Calculated properties

Crystal & Space group & Case & Method & Remark & Result \\
\hline
SrPb$_{2}$Bi intermetallic & P4/mmm, No. 123 & +0.8% biaxial strain in the (110) plane & LDA (VWN) & doubtful & density of states within about 0.2 eV of the Fermi energy 0.566 states/eV per atom \\
HfMoPt4 & Pmmm & - & r²SCAN & - & density of states within about 0.2 eV of the Fermi energy 0.512 states/eV per atom \\
La$_{2}$ScZn intermetallic & P4mm, No. 99 & - & PBEsol & - & density of states within about 0.2 eV of the Fermi energy 1.200 states/eV per atom; average v$_{F}$ 2.830 10⁵ m/s; VRH shear modulus G 26.66 GPa; modulus of elasticity (Hill average) 64.98 GPa; c$_{11}$ 76.56 GPa; c$_{12}$ 19.23 GPa \\
zirconium titanium nitride ZrTi$_{2}$N & Cmmm, No. 65 & on the lattice of ZrTi2O & r²SCAN & - & density of states within about 0.2 eV of the Fermi energy 0.425 states/eV per atom; average v$_{F}$ 3.828 10⁵ m/s; intraband plasma frequency ω$_{p}$ (isotropic average) 3.648 eV; orientationally averaged ρλ figure of merit 17.48 10⁻¹⁶ Ω m² \\
NbO (niobium monoxide) & Pm$\bar{3}$m, No. 221 & at 2.5 GPa & HSE03 & - & density of states within about 0.2 eV of the Fermi energy 0.279 states/eV per atom \\
Si5C3 & R3m & -2% uniaxial strain along [0001] & r²SCAN & - & density of states within about 0.2 eV of the Fermi energy 0.141 states/eV per atom; strain energy 6.131 meV/atom; σ$_{uniaxial}$ (tensile > 0) -7.638 GPa \\
Pt$_{4}$Cu$_{3}$ intermetallic & R3, No. 146 & - & PBEsol & - & density of states within about 0.2 eV of the Fermi energy 0.806 states/eV per atom; VRH shear modulus G 68.41 GPa; modulus of elasticity (Hill average) 187.0 GPa; c$_{11}$ 344.5 GPa; c$_{12}$ 187.7 GPa; c$_{13}$ 173.1 GPa \\
In$_{3}$Ga$_{2}$P$_{3}$Bi$_{2}$ & R3m, No. 160 & on the lattice of In3Ga2P3Sb2 & r²SCAN & - & density of states within about 0.2 eV of the Fermi energy 0.089 states/eV per atom \\
NbRh5 & Cmmm & +1.2% biaxial strain in the (001) plane & HISS & - & density of states within about 0.2 eV of the Fermi energy 0.439 states/eV per atom; strain energy 5.745 meV/atom; average in-plane stress (σ$_{xx}$ + σ$_{yy}$)/2 (tensile > 0) 5.488 GPa \\
Zr3TaN & Pm-3m & - & PBEsol & - & density of states within about 0.2 eV of the Fermi energy 0.595 states/eV per atom; VRH shear modulus G 86.69 GPa; modulus of elasticity (Hill average) 221.7 GPa; c$_{11}$ 262.4 GPa; c$_{12}$ 118.9 GPa; c$_{44}$ 98.37 GPa \\
WReS$_{3}$Se & P3m1, No. 156 & - & r²SCAN+rVV10 & - & density of states within about 0.2 eV of the Fermi energy 0.464 states/eV per atom \\
B2 nickel monoaluminide & Pm$\bar{3}$m, No. 221 & -1% uniaxial strain along [110] & r²SCAN & - & density of states within about 0.2 eV of the Fermi energy 0.405 states/eV per atom; average v$_{F}$ 7.119 10⁵ m/s; strain energy 0.998 meV/atom; σ$_{uniaxial}$ (tensile > 0) -2.716 GPa \\